Calculated properties

When orthorhombic Ca4AuN2 (Cmcm) is calculated with DFT (r2SCAN), the formation energy is -0.84 eV/atom.